Calculated properties

crystal  system  theory  remark  result
aqueous cleavage of the Si-F bond of Si(OSiH3)(OH)2-F (a cluster model of fluorinated SiO2) by OH⁻  3 extra explicit H2O, [etchant] = 1 M, associative pathway  LC-ωPBE-D3(BJ)/SMD//B3LYP-D4  this method missed its lab check; the change with temperature is unreliable  base-10 logarithm of the per-bond Eyring rate in s⁻¹ at 80 °C and an etchant concentration of 1 mol L⁻¹ 5.3
OH⁻-induced Si–O bond scission in Si(OSiH3)(CH3)2–OSiH3 (low-k OSG cluster model) in aqueous solution  3 extra explicit H2O, [etchant] = 1 M, associative pathway  r²SCAN-D4/SMD//B3LYP-D4  this method missed its lab check; the change with temperature is unreliable  base-10 logarithm of the per-bond Eyring rate in s⁻¹ at 80 °C and an etchant concentration of 1 mol L⁻¹ 2.0
hydrolytic cleavage of the silicon–carbon bond in Si(OH)3-CH2SiH3 (a molecular model for SiC or SiCO) by H3O⁺ in aqueous acid  dissociative mechanism, 3 additional explicit waters, etchant concentration 1 mol/L  ωB97M-V/C-PCM//B3LYP-D4  this method missed its lab check; the change with temperature is unreliable; probably too high, as the hydronium must stay beside the bond  base-10 logarithm of the per-bond Eyring rate in s⁻¹ at 80 °C and an etchant concentration of 1 mol L⁻¹ -12.5; base-10 logarithm of the per-bond Eyring rate in s⁻¹ at 160 °C and an etchant concentration of 1 mol L⁻¹ -9.7
the aqueous cleavage of the Si-O bond of Si(OH)2F-OSi(OH)3 (a cluster model of SiO2) by water (helped by H2PO4⁻)  3 further explicit waters, etchant at 1 mol/L, associative path  PBE0-D3(BJ)/SMD//B3LYP-D4  this method missed its lab check; the change with temperature is unreliable  base-10 logarithm of the per-bond Eyring rate in s⁻¹ at 80 °C and an etchant concentration of 1 mol L⁻¹ 3.0; base-10 logarithm of the per-bond Eyring rate in s⁻¹ at 160 °C and an etchant concentration of 1 mol L⁻¹ 4.5